Computed values

Crystal, Symmetry, Case, Method, Remark, Result
NbRh6Ta, P4/mmm, -, MS1, -, average volume per atom 14 Å^3/atom
AlGeV6, Pm-3, "arsenic substituting for germanium, 1 in 4", r2SCAN+rVV10, -, substitution energy -0.6 eV
Hf3Mo4Si4Zr, Pm, -, SCAN+rVV10, doubtful: it includes the strain energy of another functional's geometry, ΔEf -0.7 eV atom⁻¹
N3Sc2Y, P-3m1, -, vdW-DF, -, density of states within about 0.4 eV of the Fermi energy 0.031 states/eV per atom